Simulation summary

Within r²SCAN, a N–Al defect pair (N(O)–Al(Zn)) in monoclinic InGaZnO4 (IGZO) (P2/m) (row-ordered Ga/Zn, charge state 0, at the O site coordinated by 2 Ga (1.89–1.90 Å) and 2 Zn (1.99–2.34 Å)) (remark: such values missed their lab check) is found to have an initial-state O 1s binding-energy shift from the perfect crystal (mean over 2 atoms 2.1 Å from the defect's centre, the lower in value of 2 sorts there) of -0.30 eV, an initial-state O 1s binding-energy shift from the perfect crystal (one atom 2.1 Å from the defect's centre, the higher in value of 2 sorts there) of -0.02 eV, an initial-state O 1s binding-energy shift from the perfect crystal (one atom 2.9 Å from the defect's centre) of -0.11 eV, an initial-state O 1s binding-energy shift from the perfect crystal (mean over 2 atoms 3.4 Å from the defect's centre) of 0.10 eV, an initial-state O 1s binding-energy shift from the perfect crystal (mean over 2 atoms 3.5 Å from the defect's centre) of 0.08 eV and an initial-state O 1s binding-energy shift from the perfect crystal (mean over 2 atoms 3.9 Å from the defect's centre) of 0.09 eV. Within r2SCAN+rVV10, HI adsorbed on hydroxylated α-Al2O3(0001), with 15.3 bridging OH per nm² (coverage 0.73 per nm², intact) (remark: at best metastable, as a reacted form is lower in r2SCAN+rVV10) is found to have a shortest nonbonded distance from adsorbate I to surface O of 2.85 Å and a largest change in I-H bond length on adsorption of 0.021 Å. A Zn atom (bonded to 5 O; 3.89 Å from the defect) at interstitial H (charge -1; as H on metal; nearest metals Zn at 1.6 Å, Zn at 1.8 Å, In at 2.9 Å, Zn at 3.0 Å and In at 3.3 Å) in amorphous In-Ga-Zn oxide (In:Ga:Zn = 1:1:4) was studied in r²SCAN (remark: not checked against measurements; a learned potential made the glass; usually not the lowest form at this charge; without the cell's charged background, about 0.2 eV higher per unit of positive charge; with the core hole its sign may differ), where its initial-state Zn 1s binding-energy shift (relative to its element's mean in the defect-free film) equals -0.35 eV and its initial-state Zn 1s binding-energy shift (relative to the same atom without the defect) equals -0.03 eV. a single Cu adatom on the Mo(110) surface whose outermost layer is one-quarter Pt was studied in r2SCAN+rVV10 (remark: the added element's arrangement is assumed), where its energy change on exchange with a surface atom equals -0.038 eV. the gas-phase reaction Bi(OtBu)3 + HF → BiF(OtBu)2 + tBuOH was studied in PBE0-D3(BJ) (remark: not checked against measurements), where its reaction enthalpy at 298 K equals -41.0 kJ/mol and its reaction entropy at 298 K and 1 bar equals 44 J/(mol K). the gas-phase dissociative electron attachment e⁻ + GeH2(SMe2) → GeH(SMe2)⁻ (as loosely held pieces) + H was studied in B2GP-PLYP-D3(BJ)//ωB97X-D3(BJ) (remark: not checked against measurements), where its thermochemical threshold energy at 0 K equals 2.50 eV. Within HSE06, a Cu dopant on a Hf site in monoclinic HfZrO4 (HZO) (Pc) (net spin moment: 3 μB for charge 0, 2 μB for charge -1) (remark: the same atoms are lower as another defect; the spin is unsure; the host also self-traps holes; such barriers missed their lab check, and real ones can be far lower) is found to have a classical capture barrier from the configuration-coordinate curves (hole capture at charge -1) of 0.00 eV and a Marcus capture barrier (hole capture at charge -1) of 0.00 eV. A surface Si atom (bonded to 2 Si and Ge, and to N of the adsorbate; 0.6 Å below the adsorbate-free surface's top heavy atom) beside reacted SiMe2(NMe2)2 (split into C4H12NSi (on Ge and Si) and C2H6N (on Si)) on uncovered (100) face of Si0.5Ge0.5, reconstructed into asymmetric dimers with primitive (2×2) periodicity (coverage = 0.82/nm2) was studied in r2SCAN on r2SCAN+rVV10 geometries (remark: one random arrangement of the alloy; other products may be lower), where its Bader charge of Si (ground state) equals 0.44 e and its Bader charge of Si (with the core hole, counting its charge) equals -0.44 e.